{"compound": "RaNbF6", "space_group": "C2/m", "method": "r²SCAN shifted to the HSE06 gap", "calculated absorption onset energy minus bandgap [eV]": 4.23, "threshold energy for direct absorption of 10 per micrometer [eV]": 7.91, "direct optical absorption coefficient α at λ = 589 nm [per μm]": 0.00, "limiting efficiency of a 0.5-micrometre-thick solar cell based on the direct absorption spectrum [%]": 1.0}
{"compound": "Fr2FeS2", "space_group": "Ibam", "method": "r²SCAN+rVV10 shifted to the HSE06 gap", "refractive index along the a axis at 589 nm": 2.09, "refractive index for 589 nm light polarised parallel to the b-axis": 2.08, "nc(589 nm)": 2.72}
{"compound": "C6H5N3OS", "space_group": "P21", "method": "r²SCAN+rVV10", "mean Bader basin volume V_Bader of C [Å3]": 8.3, "mean Bader basin volume V_Bader of H [Å3]": 5.7, "mean Bader basin volume V_Bader of O [Å3]": 17.6, "mean Bader basin volume V_Bader of N [Å3]": 14.6, "mean Bader basin volume V_Bader of S [Å3]": 20.6}
{"compound": "Ca6Mg5Al2Si11O36", "space_group": "P1", "method": "hybrid DFT (HSE06)", "calculated bandgap energy [eV]": 6.9}
{"compound": "CaIrSb", "space_group": "Pnma", "method": "DFT (r2SCAN)", "optical reflectivity R at 450 nm [%]": 37, "optical reflectivity R at 550 nm [%]": 39, "optical reflectivity R at 633 nm [%]": 51, "optical reflectivity R at 650 nm [%]": 53}
{"compound": "Mn2Co6C", "space_group": "Fm-3m", "method": "DFT (r2SCAN)", "mean Bader effective charge QB of Mn [e]": 0.62, "mean Bader effective charge QB of Co [e]": -0.03, "mean Bader effective charge QB of C [e]": -1.06}
{"compound": "Rb2TaCl4F2", "space_group": "C2/m", "method": "r²SCAN+rVV10", "electron DOS mass mde [m_0]": 8.9, "Nc at 300 K [cm⁻³]": 6.6e+20, "splitting between the lowest CB and the next like-spin CB [eV]": 0.00, "density of states effective mass of holes [m_0]": 17, "valence-band effective DOS at 300 K [cm⁻³]": 1.8e+21, "spacing between the uppermost valence band and the next one of like spin [eV]": 2.99}
{"compound": "VAgAl2", "space_group": "P4/mmm", "method": "DFT (r2SCAN)", "Vzz(V) [×10²¹ V/m²]": 2.44, "electric field gradient asymmetry η at the vanadium nucleus": 0.00, "magnitude of the V quadrupole coupling constant [MHz]": 3.06, "highest V NQR frequency [MHz]": 0.657, "Vzz(Ag) [×10²¹ V/m²]": 2.30, "electric field gradient asymmetry η at the silver nucleus": 0.00}